First-principles data

A Zn atom (bonded to 4 O; 3.46 Å from the defect) at interstitial H (charge +1; as a hydroxyl; nearest metals In at 2.5 Å, In at 2.6 Å, In at 2.8 Å, In at 2.9 Å and Ga at 3.1 Å) in amorphous InGaZnO_x (In/Ga/Zn molar ratio 2/3/1) was studied in r²SCAN (remark: not checked against measurements; a learned potential made the glass; without the cell's charged background, about 0.2 eV higher per unit of positive charge; with the core hole its sign may differ), where its initial-state Zn 1s binding-energy shift (relative to its element's mean in the defect-free film) equals 0.38 eV and its initial-state Zn 1s binding-energy shift (relative to the same atom without the defect) equals 0.08 eV.
Within r²SCAN, a Zn atom (bonded to 4 O; 2.28 Å from the defect) at interstitial H (charge -1; as a hydroxyl; nearest metals Zn at 2.3 Å, In at 2.6 Å, In at 2.6 Å, Zn at 2.9 Å and In at 3.0 Å) in amorphous InGaZnO_x (In/Ga/Zn molar ratio 4/1/1) (remark: not checked against measurements; a learned potential made the glass; it may ionize in a larger cell; metals trap two of the electrons, and in HSE06 such forms are almost never as stable as charge +1; without the cell's charged background, about 0.2 eV higher per unit of positive charge; with the core hole its sign may differ) is found to have an initial-state Zn 1s binding-energy shift (relative to its element's mean in the defect-free film) of 0.30 eV and an initial-state Zn 1s binding-energy shift (relative to the same atom without the defect) of 0.13 eV.
A Zn atom (bonded to 4 O; 3.49 Å from the defect) at an O vacancy with one H 2.5 Å away (charge -1; as H on metal; the missing O was bonded to 1 Ga and 2 Zn; the metals nearest to the vacant site are Ga at 1.6 Å, Zn at 1.7 Å, Zn at 2.2 Å, Ga at 2.9 Å and Ga at 3.3 Å) in amorphous Ga-Zn oxide (Ga:Zn = 1:1) was studied in r²SCAN (remark: not checked against measurements; a learned potential made the glass; metals trap two of the electrons; without the cell's charged background, about 0.2 eV higher per unit of positive charge; with the core hole its sign may differ), where its initial-state Zn 1s binding-energy shift (relative to its element's mean in the defect-free film) equals 0.27 eV and its initial-state Zn 1s binding-energy shift (relative to the same atom without the defect) equals -0.21 eV.
A Zn atom (bonded to 4 O; 3.09 Å from the defect) at interstitial H (charge +1; as a hydroxyl; nearest metals Ga at 2.3 Å, Zn at 2.6 Å, Zn at 2.6 Å, Ga at 3.1 Å and Zn at 3.1 Å) in amorphous Ga-Zn oxide (Ga:Zn = 2:1) was studied in r²SCAN (remark: not checked against measurements; a learned potential made the glass; without the cell's charged background, about 0.2 eV higher per unit of positive charge; with the core hole its sign may differ), where its initial-state Zn 1s binding-energy shift (relative to its element's mean in the defect-free film) equals -0.36 eV and its initial-state Zn 1s binding-energy shift (relative to the same atom without the defect) equals -0.02 eV.